Computed values

r²SCAN ΔSCF on r²SCAN+rVV10 geometries predicts that a surface Ru atom (bonded to 6 Al and 4 Ru, and to O and Si of the adsorbate; 0.2 Å above the adsorbate-free surface's top heavy atom) beside reacted Si(OEt)4 (split into C6H15O3Si (on Al and Ru) and C2H5O (on Al and Ru)) on pristine RuAl (110) facet (surface coverage 1.00 nm⁻²) (remark: its lab check passed, but had no case like this; other products may be lower) has an E_B(Ru 3d5/2) − E_B(substrate Ru 3d5/2) of 0.34 eV, a ΔBE_initial(Ru 3d5/2) vs. substrate peak of 0.36 eV and a ΔBE_final(Ru 3d5/2) vs. substrate peak of -0.02 eV.